Simulation summary

massicot (plumbous oxide), lithium atom occupying a lead lattice site
functional: r2SCAN+rVV10, against HSE06's band edges
donor level below the CBM: 2.57 eV
acceptor level position above E<sub>v</sub>: 0.46 eV
depth ΔE of the deepest defect level from the closer of E<sub>c</sub> and E<sub>v</sub>: 0.46 eV
defect-related photoluminescence (PL) peak energy: 1.80 eV
classical carrier capture barrier ΔE<sub>b</sub>: 1.17 eV

Al<sub>2</sub>Fe<sub>3</sub>Si<sub>3</sub> (P-1), interstitial copper atom
functional: r2SCAN, against HSE06's band edges
donor level below the CBM: 0.51 eV
depth ΔE of the deepest defect level from the closer of E<sub>c</sub> and E<sub>v</sub>: 0.49 eV

PtS (P42/m), interstitial Ni
functional: r2SCAN, against HSE06's band edges
donor level below the CBM: 0.32 eV
depth ΔE of the deepest defect level from the closer of E<sub>c</sub> and E<sub>v</sub>: 0.32 eV

BaGaBO<sub>3</sub>F<sub>2</sub> (P6<sub>3</sub>/m), nickel atom occupying a boron lattice site
functional: r2SCAN, against HSE06's band edges
donor level below the CBM: 5.32 eV
acceptor level position above E<sub>v</sub>: 3.39 eV
depth ΔE of the deepest defect level from the closer of E<sub>c</sub> and E<sub>v</sub>: 3.39 eV
defect-related photoluminescence (PL) peak energy: 2.49 eV
classical carrier capture barrier ΔE<sub>b</sub>: 1.17 eV

β-Si3N4 (P63/m), Mn on Si's site
functional: r2SCAN, against HSE06's band edges
donor level below the CBM: 4.62 eV
acceptor level position above E<sub>v</sub>: 2.04 eV
depth ΔE of the deepest defect level from the closer of E<sub>c</sub> and E<sub>v</sub>: 2.49 eV
defect-related photoluminescence (PL) peak energy: 2.55 eV
classical carrier capture barrier ΔE<sub>b</sub>: 2.23 eV

HfSr<sub>2</sub>Li<sub>2</sub>Se<sub>5</sub> (C2/m), interstitial hydrogen atom
functional: r2SCAN, against HSE06's band edges
donor level below the CBM: 0.28 eV
depth ΔE of the deepest defect level from the closer of E<sub>c</sub> and E<sub>v</sub>: 0.28 eV
acceptor level position above E<sub>v</sub>: 1.21 eV
formation energy of interstitial H⁺ with the Fermi level at the valence band maximum: 0.31 eV

rhombohedral perovskite lanthanum aluminum oxide, interstitial copper atom
functional: r2SCAN, against HSE06's band edges
donor level below the CBM: 0.16 eV
depth ΔE of the deepest defect level from the closer of E<sub>c</sub> and E<sub>v</sub>: 2.34 eV

CdSnAsP (I212121), interstitial N
functional: r2SCAN+rVV10, against HSE06's band edges
donor level below the CBM: 0.45 eV
depth ΔE of the deepest defect level from the closer of E<sub>c</sub> and E<sub>v</sub>: 0.30 eV

Ag2CdSiTeSe3 (Cm), interstitial Ga
functional: a hydrogen-like model (on r2SCAN+rVV10's band mass)
remark: a hydrogen-like estimate
donor level below the CBM: 0.02 eV

BiLuO<sub>4</sub> (P4/nbm), interstitial chlorine atom
functional: r2SCAN, against HSE06's band edges
donor level below the CBM: 0.05 eV
acceptor level position above E<sub>v</sub>: 1.97 eV
depth ΔE of the deepest defect level from the closer of E<sub>c</sub> and E<sub>v</sub>: 0.97 eV

beta-iron tetraphosphide (C2/c), interstitial silver atom
functional: r2SCAN, against HSE06's band edges
donor level below the CBM: 0.44 eV
acceptor level position above E<sub>v</sub>: 1.29 eV
depth ΔE of the deepest defect level from the closer of E<sub>c</sub> and E<sub>v</sub>: 0.44 eV

Al<sub>4</sub>C<sub>2</sub>SeS (I-4), antimony atom occupying a selenium lattice site
functional: r2SCAN, against HSE06's band edges
donor level below the CBM: 1.47 eV
acceptor level position above E<sub>v</sub>: 1.35 eV
depth ΔE of the deepest defect level from the closer of E<sub>c</sub> and E<sub>v</sub>: 0.93 eV
defect-related photoluminescence (PL) peak energy: 1.08 eV
classical carrier capture barrier ΔE<sub>b</sub>: 1.06 eV

GaGeO<sub>3</sub> (P-31m), cobalt atom occupying a germanium lattice site
functional: r2SCAN, against HSE06's band edges
donor level below the CBM: 2.77 eV
acceptor level position above E<sub>v</sub>: 1.85 eV
depth ΔE of the deepest defect level from the closer of E<sub>c</sub> and E<sub>v</sub>: 1.85 eV
defect-related photoluminescence (PL) peak energy: 1.27 eV
classical carrier capture barrier ΔE<sub>b</sub>: 0.50 eV

lanthanum copper oxysulfide (P4/nmm), nickel atom occupying a copper lattice site
functional: r2SCAN, against HSE06's band edges
donor level below the CBM: 2.06 eV
depth ΔE of the deepest defect level from the closer of E<sub>c</sub> and E<sub>v</sub>: 1.43 eV
dopant acceptor ionization energy E<sub>A</sub> − E<sub>V</sub>: 1.46 eV

Cd<sub>4</sub>Te<sub>2</sub>SeS (I-42m), interstitial sodium atom
functional: a hydrogen-like model (on r2SCAN+rVV10's band mass)
remark: a hydrogen-like estimate
donor level below the CBM: 0.01 eV
depth ΔE of the deepest defect level from the closer of E<sub>c</sub> and E<sub>v</sub>: 0.01 eV

danburite (CaSi<sub>2</sub>B<sub>2</sub>O<sub>8</sub>), interstitial potassium atom
functional: r2SCAN, against HSE06's band edges
donor level below the CBM: 1.41 eV
depth ΔE of the deepest defect level from the closer of E<sub>c</sub> and E<sub>v</sub>: 1.41 eV

GaMg<sub>2</sub>SbN<sub>4</sub> (Pmn2<sub>1</sub>), interstitial lithium atom
functional: a hydrogen-like model (on r2SCAN's band mass)
remark: a hydrogen-like estimate
donor level below the CBM: 0.03 eV
depth ΔE of the deepest defect level from the closer of E<sub>c</sub> and E<sub>v</sub>: 0.03 eV

2H-SiC (P63mc), Ir on Si's site
functional: r2SCAN, against HSE06's band edges
donor level below the CBM: 1.28 eV
acceptor level position above E<sub>v</sub>: 2.45 eV
depth ΔE of the deepest defect level from the closer of E<sub>c</sub> and E<sub>v</sub>: 1.28 eV

zinc blende aluminum monophosphide (F-43m), cobalt atom occupying an aluminum lattice site
functional: r2SCAN, against HSE06's band edges
donor level below the CBM: 1.87 eV
acceptor level position above E<sub>v</sub>: 0.88 eV
depth ΔE of the deepest defect level from the closer of E<sub>c</sub> and E<sub>v</sub>: 0.88 eV
defect-related photoluminescence (PL) peak energy: 1.17 eV
classical carrier capture barrier ΔE<sub>b</sub>: 1.38 eV

X2-scandium monosilicate, interstitial silver atom
functional: r2SCAN, against HSE06's band edges
donor level below the CBM: 1.47 eV
acceptor level position above E<sub>v</sub>: 4.95 eV
depth ΔE of the deepest defect level from the closer of E<sub>c</sub> and E<sub>v</sub>: 1.47 eV

ZnCaSi<sub>3</sub>O<sub>8</sub> (P-1), interstitial fluorine atom
functional: r2SCAN, against HSE06's band edges
donor level below the CBM: 4.84 eV
acceptor level position above E<sub>v</sub>: 1.25 eV
depth ΔE of the deepest defect level from the closer of E<sub>c</sub> and E<sub>v</sub>: 1.25 eV

RhBi<sub>7</sub>Br<sub>8</sub> (P2<sub>1</sub>/c), interstitial sodium atom
functional: r2SCAN+rVV10, against HSE06's band edges
donor level below the CBM: 0.27 eV
acceptor level position above E<sub>v</sub>: 1.04 eV
depth ΔE of the deepest defect level from the closer of E<sub>c</sub> and E<sub>v</sub>: 0.27 eV

1T-titanium disulphide, interstitial sodium atom
functional: a hydrogen-like model (on r2SCAN+rVV10's band mass)
remark: a hydrogen-like estimate
donor level below the CBM: 0.00 eV
depth ΔE of the deepest defect level from the closer of E<sub>c</sub> and E<sub>v</sub>: 0.00 eV

SnCd<sub>2</sub>SiP<sub>4</sub> (I-4), manganese atom occupying a tin lattice site
functional: r2SCAN, against HSE06's band edges
donor level below the CBM: 1.59 eV
acceptor level position above E<sub>v</sub>: 0.73 eV
depth ΔE of the deepest defect level from the closer of E<sub>c</sub> and E<sub>v</sub>: 0.97 eV

InAlN2 (Pna21), interstitial C
functional: r2SCAN, against HSE06's band edges
donor level below the CBM: 0.04 eV
depth ΔE of the deepest defect level from the closer of E<sub>c</sub> and E<sub>v</sub>: 1.28 eV

BeMgSi<sub>2</sub>P<sub>4</sub> (I-4), boron atom occupying a silicon lattice site
functional: r2SCAN, against HSE06's band edges
donor level below the CBM: 1.38 eV
depth ΔE of the deepest defect level from the closer of E<sub>c</sub> and E<sub>v</sub>: 0.59 eV
acceptor level position above E<sub>v</sub>: 0.59 eV
classical carrier capture barrier ΔE<sub>b</sub>: 0.66 eV
acceptor-related photoluminescence band maximum ħω_max: 1.01 eV

CdMgGe<sub>2</sub>P<sub>4</sub> (I-4), manganese atom occupying a germanium lattice site
functional: r2SCAN, against HSE06's band edges
donor level below the CBM: 1.70 eV
acceptor level position above E<sub>v</sub>: 0.85 eV
depth ΔE of the deepest defect level from the closer of E<sub>c</sub> and E<sub>v</sub>: 0.98 eV

PdGe<sub>64</sub> (R-3m), interstitial silver atom
functional: a hydrogen-like model (on r2SCAN's band mass)
remark: a hydrogen-like estimate
donor level below the CBM: 0.00 eV
depth ΔE of the deepest defect level from the closer of E<sub>c</sub> and E<sub>v</sub>: 0.00 eV

SnZrO<sub>4</sub> (Cmmm), interstitial chlorine atom
functional: r2SCAN, against HSE06's band edges
donor level below the CBM: 1.62 eV
acceptor level position above E<sub>v</sub>: 2.28 eV
depth ΔE of the deepest defect level from the closer of E<sub>c</sub> and E<sub>v</sub>: 1.62 eV

Sn<sub>4</sub>AuK<sub>3</sub> (Pmmn), interstitial hydrogen atom
functional: r2SCAN, against HSE06's band edges
donor level below the CBM: 0.17 eV
depth ΔE of the deepest defect level from the closer of E<sub>c</sub> and E<sub>v</sub>: 0.17 eV
acceptor level position above E<sub>v</sub>: 0.62 eV
formation energy of interstitial H⁺ with the Fermi level at the valence band maximum: 0.86 eV

DyK<sub>3</sub>As<sub>2</sub>S<sub>8</sub> (C2/c), interstitial calcium atom
functional: r2SCAN+rVV10, against HSE06's band edges
remark: 4f levels left out
donor level below the CBM: 1.13 eV
depth ΔE of the deepest defect level from the closer of E<sub>c</sub> and E<sub>v</sub>: 1.13 eV

Ga<sub>2</sub>MgGeN<sub>4</sub> (I-42m), interstitial gold atom
functional: a hydrogen-like model (on r2SCAN's band mass)
remark: a hydrogen-like estimate
donor level below the CBM: 0.03 eV